At the DFT-r2SCAN level, wolframite-type MnMoO4 (P2/c) shows a compression modulus of 130 GPa.
At the r2SCAN+rVV10 level, a (2 1 0) slab of YNiGa (Pnma) (non-spin-polarized) shows a surface energy of 1.60 J/m^2.
At the a fit to the RPA's screening (on r2SCAN's bands) level, Zn5In2S8 (I-4m2) shows an inverse screening length of 1.26 Å⁻¹.
At the r2SCAN+rVV10 level, La16Pd15GeSb32 (I-42m) shows an enthalpy of formation of -0.97 eV atom⁻¹.
At the DFT-r2SCAN level, a (0001) slab of BSe (R-3m) shows an ionization energy of 5.54 eV.
According to DFT-r2SCAN, marcasite-type NiSe2 (Pnnm) has a maximum local magnetic moment of 1.18 μB, a magnetic polarization J of 0.00 T and an energy gain of the FM state over the most stable alternative spin configuration of -142 meV per magnetic atom.
According to DFT-r2SCAN, AgZnGaSe3 (Cm) has a compression modulus of 60 GPa.
At the DFT-HSE06 level, CaPb2TeO6 (R-3) shows a computed band gap of 4.29 eV.
At the r2SCAN+rVV10 level, D019 Ti3Ga shows an elongation ratio of the Wulff shape of 1.04, an equilibrium crystal shape (ECS) flatness of 1, a Wulff area ratio A_{hkl}/A_total for the dominant form of 49 %, an average surface energy of the equilibrium crystal shape of 2.316 J/m^2, a formation energy of a 5-nanometer particle of -0.068 eV atom⁻¹ and a sphericity of the equilibrium crystal shape of 0.97.
According to DFT-r2SCAN, a (2 0 1) slab of Hf3TiN (C2/m) has a surface energy of 2.00 J/m^2.
According to DFT-r2SCAN, a (0 1 1) slab of Sc4SiS2 (Cmcm) has a work function of 2.73 eV.
At the DFT-r2SCAN level, a (0 0 1) slab of Sr4LaSe5 (I4/mmm) shows an energy of hydrogen adsorption with the regularized-restored SCAN (r²SCAN) functional of 0.401 eV, a DFT-r2SCAN CO adsorption energy of -0.38 eV and an E_ads(H) − E_ads(CO) (r²SCAN) of 0.79 eV.
According to DFT-r2SCAN, Fe2Ga3 (P-3m1) has an elongation ratio of the Wulff shape of 1.1, an equilibrium crystal shape (ECS) flatness of 1, a Wulff area ratio A_{hkl}/A_total for the dominant form of 31 %, an average surface energy of the equilibrium crystal shape of 1.39 J/m^2, a formation energy of a 5-nanometer particle of 0.058 eV atom⁻¹ and a sphericity of the equilibrium crystal shape of 0.96.
At the r2SCAN+rVV10 level, a (2 1 3) slab of Sr5Ge3 (I4/mcm) shows a surface energy of 0.76 J/m^2.
At the DFT-r2SCAN level, AgZnInSe3 (C222_1) shows a theoretical density of 5.56 g/cm³, a ΔE vs. competing phases of 16 meV/atom and a cohesive energy of 3.01 eV atom⁻¹.
According to r2SCAN+rVV10, Mn3GaC (Pm-3m) has a specific surface energy of the easiest face in its most favourable termination of 1.63 J/m^2 and a work function of the most stable termination of the lowest-energy surface of 4.38 eV.
According to r2SCAN, against HSE06's band edges, interstitial Ag in Mg2Ge2As3P (C2) has a donor level below the CBM of 0.26 eV, an acceptor level above the VBM of 1.63 eV and a deepest defect transition level, from the nearer of the VBM and CBM of 0.26 eV.
At the DFT-r2SCAN level, HfTi4N6 (C2/m) shows a compression modulus of 241 GPa.
According to r2SCAN+rVV10, a (2 1 1) slab of CeAsS (Pnma) has a work function of 3.20 eV.
At the DFT-r2SCAN level, MgTa11Si24 (C2) shows an enthalpy of formation of -0.38 eV atom⁻¹.
According to r2SCAN+rVV10, BiSiTe3 (P-31m) has an enthalpy of formation of -0.22 eV atom⁻¹.
According to HSE06+D3, AgInSnSe4 (I-4) has an enthalpy of formation of -0.46 eV atom⁻¹.
At the r2SCAN, against HSE06's band edges level, a B substitutional on Si in alpha-Mg2SiO4 shows an acceptor level above the VBM of 2.57 eV, a deepest defect transition level, from the nearer of the VBM and CBM of 2.57 eV, a defect emission peak energy of 2.56 eV and a classical carrier capture barrier ΔEb of 1.04 eV.
According to DFT-r2SCAN, a (1 5 1) slab of Ca2Pt8P (Amm2) has a surface energy of 1.45 J/m^2.